Ga (010) surface (space group Cmce, orthorhombic), 15.3 Å film; DFT-PBEsol; surface energy γ 1.0 J/m² [lab value: Ga (Cmce): mean surface energy 0.77 J/m² (293 K)]
B1 AlN (110) surface, 10.0 Å film; LAK (remark: doubtful: it includes the strain energy of another functional's geometry); surface energy γ 3.5 J/m²
HfSnO4 (110) surface (space group I4_1md, tetragonal), 7.2 Å film; DFT-PBEsol; surface energy γ 1.4 J/m²
PbSn (11-20) surface (space group R-3m, rhombohedral), 6.8 Å film; DFT-PBE (remark: doubtful: it includes the strain energy of another functional's geometry); surface energy γ 0.3 J/m²
Ga2NAs (11-20) surface (space group P3m1, trigonal), 5.4 Å film; PET-MAD-S 1.6 (machine-learned potential); surface energy γ 0.4 J/m²
β-NiAl (110) surface, 8.1 Å film; DFT-PBEsol; surface energy γ 1.8 J/m²
CaBe2As2 (11-20) surface (space group P-3m1, trigonal), 5.7 Å film; optB86b-vdW (remark: doubtful: it includes the strain energy of another functional's geometry); surface energy γ 0.9 J/m²
TiW (space group Cmmm), (010) surface, 9.1 Å film; PBE+rVV10L (remark: doubtful: it includes the strain energy of another functional's geometry); surface energy γ 2.7 J/m²
In2BAs3 (11-20) surface (space group P3m1, trigonal), 4.1 Å film; PET-OMat-S (machine-learned potential); surface energy γ 0.1 J/m²
CaBi2 (010) surface (space group Cmcm, orthorhombic), 8.4 Å film; DFT (LDA) (remark: doubtful: it includes the strain energy of another functional's geometry); surface energy γ 0.7 J/m²
Bi2Sb2STe5 (010) surface (space group Cm, monoclinic), 8.5 Å film; DFT-PBEsol; surface energy γ 0.3 J/m²
AgAuSn (100) surface (space group I4mm, tetragonal), 9.2 Å film; PET-OMat-S (machine-learned potential); surface energy γ 0.6 J/m²
PtPdGeSi (100) surface (space group Pmn2_1, orthorhombic), 5.4 Å film; DFT-PBEsol; surface energy γ 1.5 J/m²
NbReSi (10-10) surface (space group P-62m, hexagonal), 17.9 Å film; DFT-PBEsol (remark: doubtful: it includes the strain energy of another functional's geometry); surface energy γ 2.8 J/m²
cubic AlP (110) surface, 13.6 Å film; PET-OMat-S (machine-learned potential); surface energy γ 0.9 J/m²
Mg2ZnO3 (10-10) surface (space group P-3m1, trigonal), 5.2 Å film; DFT-PBE (remark: doubtful: it includes the strain energy of another functional's geometry); surface energy γ 2.5 J/m²
HfNbCN (space group P4/mmm), (110) surface, 9.0 Å film; DFT-PBE; surface energy γ 1.5 J/m²
hcp Zr (10-11) surface, 9.9 Å film; MEAM (force field); surface energy γ 2.4 J/m² [lab value: Zr (α (hcp), P63/mmc): mean surface energy 1.9 J/m²]
Fe3CoPdNi (space group Cm), (010) surface, 7.2 Å film; DFT-PBEsol; surface energy γ 2.6 J/m²
MoFe2B4 (001) surface (space group Immm, orthorhombic), 12.5 Å film; DFT (r2SCAN) (remark: doubtful: it includes the strain energy of another functional's geometry); surface energy γ 2.0 J/m²
TiTa (010) surface (space group Cmmm, orthorhombic), 18.6 Å film; MACE-MPA-0 (machine-learned potential); surface energy γ 1.8 J/m²
AuInSn (0001) surface (space group R-3m, rhombohedral), 7.6 Å film; PBE+D3(BJ) (remark: doubtful: it includes the strain energy of another functional's geometry); surface energy γ 0.7 J/m²
zinc-blende GaAs (space group F-43m), (110) surface, 18.1 Å film; PET-OMat-S (machine-learned potential); surface energy γ 0.5 J/m² [lab value: surface energy 0.86 J/m² (zinc-blende, (110) face)]
LaPd2Al2 (100) surface (space group P4/nmm, tetragonal), 8.8 Å film; DFT-PBE (remark: doubtful: it includes the strain energy of another functional's geometry); surface energy γ 1.2 J/m²